Crystal; System; Method; Remark; Result
amorphous In-Ga-Zn oxide (In:Ga:Zn = 1:1:4); "Zn atom (neighbours O at 1.93, 1.95 and 1.99 Å; nearest metal Zn at 2.89 Å; 1.93 Å from the defect) at an O vacancy (charge +1; the missing O was bonded to 4 Zn; nearest metals Zn at 1.8 Å, Zn at 1.9 Å, Zn at 2.0 Å, Zn at 2.3 Å and Ga at 3.5 Å)"; r²SCAN; "a learned potential made the glass; this form is never the stable one in HSE06"; "net s spin on the atom (in its PAW sphere) 0.020 electrons; net p spin on the atom (in its PAW sphere) 0.034 electrons; net d spin on the atom (in its PAW sphere) 0.010 electrons"
amorphous InGaZnO4; "O atom (neighbours Ga at 1.91 Å (which has 5 O), In at 2.16 Å (4 O), In at 2.20 Å (5 O); 4.4 Å from the defect) at an O vacancy holding one H (charge 0; as H on metal; the missing O was bonded to 1 In, 1 Ga and 1 Zn; nearest metals Ga at 1.8 Å, Zn at 2.1 Å, In at 2.5 Å, Zn at 2.7 Å and Zn at 3.2 Å)"; r²SCAN; "a learned potential made the glass; it may ionize in a larger cell; this form is never the stable one in HSE06"; "net s spin on the atom (in its PAW sphere) 0.006 electrons; net p spin on the atom (in its PAW sphere) 0.067 electrons"
In-Ga-Zn oxide (amorphous, 2:3:1 metal atomic ratio); "O atom (neighbours Ga at 2.01 Å (which has 5 O), Ga at 2.02 Å (5 O), In at 2.10 Å (4 O), In at 2.25 Å (5 O); 3.41 Å from the defect) at an O vacancy (charge +1; the missing O was bonded to 1 In, 1 Ga and 1 Zn; nearest metals Ga at 1.7 Å, Zn at 2.0 Å, In at 2.1 Å, In at 3.2 Å and Zn at 3.5 Å)"; r²SCAN; "a learned potential made the glass; this form is never the stable one in HSE06"; "net s spin on the atom (in its PAW sphere) 0.005 electrons; net p spin on the atom (in its PAW sphere) 0.048 electrons"
amorphous In-Ga mixed oxide with a molar In-to-Ga ratio of 1:5; "Ga atom (neighbours O at 1.89, 1.89 and 1.89 Å; nearest metal Ga at 3.03 Å; 2.33 Å from the defect) with the most spin in its sphere at an O vacancy holding one H (charge 0; as H on metal; the missing O was bonded to 3 Ga; nearest metals Ga at 1.6 Å, Ga at 1.9 Å, Ga at 2.3 Å, Ga at 3.4 Å and Ga at 3.6 Å)"; HSE06 on r2SCAN geometries; "a learned potential made the glass; this form is never the stable one in HSE06"; "net s spin on the atom (in its PAW sphere) 0.168 electrons; net p spin on the atom (in its PAW sphere) 0.128 electrons; net d spin on the atom (in its PAW sphere) 0.006 electrons"